crystal	symmetry	case	method	volume [Å³ per atom]
SrBi2HfO6	R3	at 4 GPa	r2SCAN+D3(BJ)	15
CdZn3Pb2O8	R-3m	-	DFT (PBEsol)	13
Ti3Si4C7	R3m	-	r2SCAN+rVV10+SOC	11
CdSn2As2	R-3m	-	optB86b-vdW	25